DFT results

(11$\bar{2}$0)-oriented ZnSiBiSb surface (R3m)
functional: r2SCAN+rVV10
work function: 4.4 eV

(0001)-oriented SbTe$_2$ surface (P$\bar{3}$m1)
functional: r2SCAN+rVV10
work function: 5.2 eV

(101)-oriented Gd$_3$B$_2$N$_4$ surface (Immm)
functional: r²SCAN
work function: 2.7 eV

FePt8 (I4/mmm), (411) surface
functional: r²SCAN
work function: 5.4 eV